Computed values

Q: What does rMS-RPBEl give for Mg$_{2}$In$_{6}$N [Fm$\bar{3}$m]?
A: The heat of formation is 0.2 eV/atom.